Computed values

When polar orthorhombic (Pca21) ZrO2 with Sr on 6.25% of the cation sites and compensating vacancies on 3.12% of the O sites (clamped to the polar phase's (111) plane at 0% biaxial strain, in its own lowest orientation, one quasi-random Zr30Sr2O62 cell) is calculated with r²SCAN+rVV10, the Bader charge of Sr (average) is 1.60 e, the Bader charge of Zr (average) is 2.68 e and the Bader charge of O (average) is -1.35 e.
We ran r²SCAN+rVV10 on antipolar orthorhombic (Pbca) Hf0.5Zr0.5O2 with Sr on 3.12% of the cation sites and compensating vacancies on 1.56% of the O sites (clamped to the polar phase's (111) plane at +3% biaxial strain, in its own lowest orientation, one quasi-random Zr16Hf15SrO63 cell) and found that its Bader charge of Sr (average) is 1.61 e, its Bader charge of Hf (average) is 2.73 e, its Bader charge of Zr (average) is 2.69 e and its Bader charge of O (average) is -1.36 e.